formula	symmetry	case	functional	remark	barrier to splitting gaseous NH3 in RPBE [eV]	barrier to splitting adsorbed NH3 in RPBE [eV]	transition-state energy for splitting NH3 in RPBE [eV]	energy of NH3's fragments side by side in RPBE [eV]
BaSrSb	I4/mmm	(001) surface	RPBE	on (001), nearest to Ba and Sb	0.84	1.27	0.84	0.62